compound	symmetry	case	theory	remark	work function [eV]
BaCaAu2 intermetallic	P4/mmm, tetragonal	(110) facet, 10.6 Å film	DFT-PBEsol	-	2.62
Sr4Mg3Al intermetallic	P4/mmm, tetragonal	(110) facet, 14.3 Å film	r2SCAN+rVV10	-	2.87
Mo4C3	R3m	(11-20) surface, 4.5 Å film	r2SCAN+SOC	-	4.18
LaScIn	P4/nmm	(100) surface, 9.4 Å film	DFT-PBEsol	-	2.96
Ca8PtIn2	C2/m	(001) surface, 13.5 Å film	DFT-HSE06	-	2.93
zirconium nickel germanide (ZrNiGe)	Pnma, orthorhombic	(100) facet, 6.5 Å film	DFT-HSE06	-	4.31
TaMn intermetallic	Pm-3m, cubic	(110) facet, 8.6 Å film	optPBE-vdW	doubtful	4.91
Co4Pt3Pd2Ni intermetallic	P4/mmm, tetragonal	(110) facet, 3.8 Å film	DFT-r2SCAN	-	5.08
TaMnCo2 intermetallic	Fm-3m, cubic	(110) facet, 8.3 Å film	vdW-DF-C09	doubtful: the result may owe much to the strain of another method's geometry	4.50
yttrium copper aluminum silicide (Y3CuAl3Si2)	P-62m, hexagonal	(10-10) facet, 17.8 Å film	DFT (LDA)	-	3.15
ScTiIr	-	(001) film, about 8 Å thick (on the ordered crystal's own axes), with Y for the outermost Sc	DFT-PBEsol	-	2.99
Cr2B	-	(010) film, about 7 Å thick	HSEsol	-	3.91
Sc2Co2Zn intermetallic	Immm, orthorhombic	(100) facet, 7.9 Å film	DFT-HSE06	-	3.86
CaCu2As2	P4/nmm	(100) surface, 8.2 Å film	DFT (LDA)	-	4.50
TiTaMo4	Cmmm	(100) surface, 4.4 Å film	r2SCAN+SOC	-	4.50
LaScSe2	R-3m	(11-20) surface, 11.9 Å film	DFT (LDA)	-	2.96